Simulation summary

1. RuSiO6 [C2]: r2SCAN+rVV10 density 3.13 g/cc, E_hull (compound itself excluded from the hull) 83 meV per atom, cohesive energy per atom 5.12 eV atom⁻¹
2. AgScTe3 [Pnma], no spin: r2SCAN+rVV10 density 6.03 g/cc, cohesive energy per atom 3.66 eV atom⁻¹, density of states at the Fermi level 0.055 per eV per atom
3. ThCu5Sb3 [P21/m]: r2SCAN+rVV10 density 8.90 g/cc, E_hull (compound itself excluded from the hull) 44 meV per atom, cohesive energy per atom 4.21 eV atom⁻¹, density of states at the Fermi level 0.29 per eV per atom
4. Y3CuTe5 [Cm]: r2SCAN density 5.43 g/cc, E_hull (compound itself excluded from the hull) 35 meV per atom, cohesive energy per atom 4.46 eV atom⁻¹
5. BaSiBi2 [C2/c]: r2SCAN density 7.24 g/cc, E_hull (compound itself excluded from the hull) 220 meV per atom, cohesive energy per atom 3.20 eV atom⁻¹, density of states at the Fermi level 0.38 per eV per atom
6. WReSi [Pnma]: r2SCAN density 15.30 g/cc, cohesive energy per atom 6.75 eV atom⁻¹, density of states at the Fermi level 0.645 per eV per atom
7. ZnFe2GeN4 [Pc]: r2SCAN density 5.65 g/cc, E_hull (compound itself excluded from the hull) 23 meV per atom, cohesive energy per atom 4.45 eV atom⁻¹
8. SrCa3Cr4O8 [P4/mmm]: r2SCAN+U density 4.51 g/cc, E_hull (compound itself excluded from the hull) 90 meV per atom
9. WC-type TaAs: r2SCAN density 12.24 g/cc, E_hull (compound itself excluded from the hull) -53 meV per atom, cohesive energy per atom 6.05 eV atom⁻¹, density of states at the Fermi level 0.14 per eV per atom
10. SrAu5Al2As [Pmn21]: r2SCAN density 11.22 g/cc, E_hull (compound itself excluded from the hull) 65 meV per atom, cohesive energy per atom 3.72 eV atom⁻¹, density of states at the Fermi level 0.19 per eV per atom
11. LaWO5 [P21/c]: r2SCAN+rVV10 density 6.02 g/cc, E_hull (compound itself excluded from the hull) 112 meV per atom, cohesive energy per atom 6.59 eV atom⁻¹
12. Li2Fe3Si3 [P4/nmm]: r2SCAN density 3.99 g/cc, E_hull (compound itself excluded from the hull) 148 meV per atom, cohesive energy per atom 4.02 eV atom⁻¹, density of states at the Fermi level 0.37 per eV per atom
13. Pd3Te2 [P-421m]: r2SCAN density 8.53 g/cc, E_hull (compound itself excluded from the hull) 61 meV per atom, cohesive energy per atom 3.71 eV atom⁻¹, density of states at the Fermi level 0.41 per eV per atom; vs experimental value: Pd3Te2 (Rh3Te2 type, Cmcm): density = 9.87 g/cm³ (X-ray density, X-ray diffraction)
14. Mg2TaO4 [P1]: r2SCAN density 6.18 g/cc, E_hull (compound itself excluded from the hull) 83 meV per atom, cohesive energy per atom 6.16 eV atom⁻¹
15. SrInRhO4 [Pnma]: r2SCAN density 7.08 g/cc, E_hull (compound itself excluded from the hull) 19 meV per atom, cohesive energy per atom 4.90 eV atom⁻¹
16. La2CoTiS5 [Pmc21]: r2SCAN+rVV10 density 5.06 g/cc, E_hull (compound itself excluded from the hull) 75 meV per atom, cohesive energy per atom 5.62 eV atom⁻¹
17. Cs2Cm2O5 [Fmmm]: r2SCAN density 6.34 g/cc, E_hull (compound itself excluded from the hull) 126 meV per atom, cohesive energy per atom 4.91 eV atom⁻¹
18. PtSc2S4 [R-3m]: r2SCAN+rVV10 density 4.86 g/cc, E_hull (compound itself excluded from the hull) 296 meV per atom, cohesive energy per atom 5.27 eV atom⁻¹, density of states at the Fermi level 0.12 per eV per atom
19. Pt4Ge5 [P21/m]: r2SCAN density 12.10 g/cc, E_hull (compound itself excluded from the hull) 37 meV per atom, cohesive energy per atom 5.08 eV atom⁻¹, density of states at the Fermi level 0.30 per eV per atom
20. CuGa3O6 [P2/c]: r2SCAN density 6.39 g/cc, E_hull (compound itself excluded from the hull) 35 meV per atom, cohesive energy per atom 4.63 eV atom⁻¹
21. Eu3Dy2Si3 [I422]: r2SCAN density 6.79 g/cc, E_hull (compound itself excluded from the hull) 10 meV per atom, density of states at the Fermi level 0.49 per eV per atom
22. SrTa2S6 [P21/c], no spin: r2SCAN density 4.95 g/cc, cohesive energy per atom 5.34 eV atom⁻¹
23. AlBN2 [Pmc21]: r2SCAN density 2.86 g/cc, E_hull (compound itself excluded from the hull) 140 meV per atom, cohesive energy per atom 6.21 eV atom⁻¹
24. Sm4EuNi3C [Cmcm]: r2SCAN density 7.81 g/cc, E_hull (compound itself excluded from the hull) 71 meV per atom, density of states at the Fermi level 0.72 per eV per atom
25. NiPdO3 [C2/m]: r2SCAN+U density 6.30 g/cc
26. TiW2Mn2 [R-3m]: r2SCAN density 12.02 g/cc, E_hull (compound itself excluded from the hull) 234 meV per atom, cohesive energy per atom 5.26 eV atom⁻¹, density of states at the Fermi level 0.87 per eV per atom
27. BaTa4Ni4 [Cmme], no spin: r2SCAN density 9.71 g/cc, cohesive energy per atom 5.98 eV atom⁻¹, density of states at the Fermi level 0.885 per eV per atom
28. Ni3VO5 [P-1]: r2SCAN+U density 5.67 g/cc, E_hull (compound itself excluded from the hull) 82 meV per atom
29. NiZnAsBr [P21/m]: r2SCAN+rVV10 density 6.06 g/cc, E_hull (compound itself excluded from the hull) 46 meV per atom, cohesive energy per atom 3.29 eV atom⁻¹, density of states at the Fermi level 0.24 per eV per atom
30. Mo4B [P42/mnm]: r2SCAN density 9.61 g/cc, E_hull (compound itself excluded from the hull) 63 meV per atom, cohesive energy per atom 5.89 eV atom⁻¹, density of states at the Fermi level 0.70 per eV per atom
31. Cu5ScO4 [P21/c]: r2SCAN density 5.80 g/cc, E_hull (compound itself excluded from the hull) 75 meV per atom, cohesive energy per atom 4.76 eV atom⁻¹
32. YGeRuO6 [P312]: r2SCAN density 5.58 g/cc, E_hull (compound itself excluded from the hull) -9 meV per atom, cohesive energy per atom 5.64 eV atom⁻¹